First-principles data

Formula, Symmetry, System, Functional, Remark, Result
PbGe3, I-42d, -, PET-OMAD-S (machine-learned potential), -, Hill-averaged shear modulus G_H 23.30 GPa; Young's modulus (Voigt–Reuss–Hill average) 60.29 GPa; elastic stiffness constant C11 71.38 GPa; elastic stiffness constant C12 36.87 GPa; elastic stiffness constant C13 38.35 GPa; elastic stiffness constant C33 69.36 GPa
Al2GeSe, I-42d, "(001) in-plane biaxial strain of +3%, no out-of-plane cell relaxation", PBEsol, without LO-TO splitting, maximum zone-center phonon frequency (no LO-TO splitting) 361 cm-1
Al2NP, Pmc2_1, "uniaxial ε_[010] = -4.5%, ε_⊥ = 0", SevenNet-l3i5+D3(BJ) (machine-learned potential), -, strain-induced change in total energy 14.40 meV atom⁻¹; applied uniaxial stress (σ > 0 for tension) -7.389 GPa
AgPd5Al4, P4/mmm, -, LDA, -, D(E) averaged from about 0.2 eV below to about 0.2 eV above E_F 0.319 states/eV per atom
ZnRh2TiLa, I-4m2, at the lattice parameters of LaTiPt2Zn, SevenNet-l3i5 (machine-learned potential), -, minimum optical phonon frequency ω_min at the Γ point (imaginary modes negative) 44.01 cm-1
SnMn2Se4, Cmmm, at the lattice parameters of Mn2SnS4, AM05, -, magnetization M 0.00 μB/atom
ilmenite-type ZnSiO3, R-3, "-2.25% uniaxial strain along [1-100], other dimensions held", r2SCANh, -, theoretical band-gap energy 5.90 eV
ScNi, Cmcm, -, HSE06, -, theoretical band-gap energy 0.00 eV